DFT results

crystal & space group & experiment & functional & theoretical energy gap [eV] \\
\hline
F₅NbO₂ & Imm2, orthorhombic & - & DFT-HSE06 & 4.30 \\
AlKP₂S₇ & C2, monoclinic & - & DFT-r2SCAN & 2.95 \\
C₂SSc₆Se₃ & C2/m, monoclinic & - & DFT-HSE06 & 0.00 \\
Cu₆Pd₁₂Sn & R3̄, rhombohedral & - & DFT-r2SCAN & 0.00 \\
At₄CaLi₂ & C2/m, monoclinic & - & DFT-HSE06 & 3.58 \\
InK₂NaP₂ & Ibam, orthorhombic & - & DFT-HSE06 & 1.90 \\
Br₂Cs₂I₄Nb & I4/mmm, tetragonal & - & DFT-HSE06 & 1.44 \\
K₃NaO₉Os₂ & P6₃/mmc, hexagonal & - & DFT-HSE06 & 0.56 \\
alpha-Zn3P2 & P42/nmc & band gap = 1.5 eV (300 K, direct) & DFT-HSE06 & 1.20 \\
IrPt₅Ti₆ & C2/m, monoclinic & - & DFT-r2SCAN & 0.00 \\
C22H28CoN2O10 & P-1 & - & r²SCAN+rVV10 & 1.45 \\
CaCF & C2/m & - & DFT-HSE06 & 5.07 \\
Nb14RuIr & Cmmm & - & DFT-r2SCAN & 0.00 \\
Se₃UV & Pnma, orthorhombic & - & DFT-HSE06 & 1.17 \\
TiSn2O6 & P42/mnm & - & DFT-HSE06 & 3.54 \\
CaNbO₈P₂ & C2/m, monoclinic & - & DFT-HSE06 & 2.36 \\
C₁₂H₁₆O₂ & P1̄, triclinic & - & r²SCAN+rVV10 & 3.56 \\
AgNO₃ & R3̄c, rhombohedral & - & DFT-HSE06 & 3.37 \\
B₈Eu₃O₁₆ & P1̄, triclinic & - & DFT-HSE06 & 0.00 \\
MgRh2Si2 & I4/mmm & - & DFT-HSE06 & 0.00 \\
CaFe₄O₁₆P₄ & P1̄, triclinic & - & DFT-HSE06 & 1.69 \\
CuNi₃Rh & P2₁/m, monoclinic & - & DFT-HSE06 & 0.00 \\
SiO2 & Imma & SiO2 (amorphous, fused silica): band gap = 9.0 eV (298 K) & DFT-HSE06 & 7.17 \\
FrLiPo₂Zn & I4̄m2, tetragonal & - & DFT-HSE06 & 1.34 \\
Mn2InCr3Se8 & R-3m & - & DFT-HSE06 & 0.96 \\
CrNaSe₂ & R3̄m, rhombohedral & - & DFT-HSE06 & 1.43 \\
Al₃InSr₂Zn₄ & P4̄m2, tetragonal & - & DFT-r2SCAN & 0.00 \\
Y3IrSn3 & C2/m & - & DFT-r2SCAN & 0.00 \\
As₃Ca₂HfPt₇ & I4̄m2, tetragonal & - & DFT-r2SCAN & 0.00 \\
F₆RhTi & P1̄, triclinic & - & r²SCAN+U & 1.01 \\
Cs₂O₁₂ThW₃ & R3̄m, rhombohedral & - & DFT-HSE06 & 3.50 \\
C₁₅H₁₅ClN₄O₄ & P1̄, triclinic & - & DFT-HSE06 & 2.17 \\